Computed values

We ran HSE06@PBE on BaFCl (P4/nmm, no. 129) (-1.5% (100) biaxial strain) and found that its calculated smallest direct gap is 6.809 eV.